Simulation summary

| Compound | System | Functional | Remark | ³¹P HFC Axx (principal value of smallest magnitude) [MHz] | Median-magnitude eigenvalue of A(³¹P) [MHz] | ³¹P principal hyperfine coupling constant (largest in magnitude) [MHz] |
|---|---|---|---|---|---|---|
| β-SiC | complex formed by a silicon vacancy and phosphorus incorporated on the silicon sublattice, 3C polytype, charge 0, spin 3/2, about Cs symmetry, nucleus: P with 4 C at 1.75 to 1.84 Å, part of the defect, 4.91 Å from the atom with the most spin | hybrid DFT (HSE06) | the isotropic part lacks core polarization | -14.2 | -14.7 | -15.8 |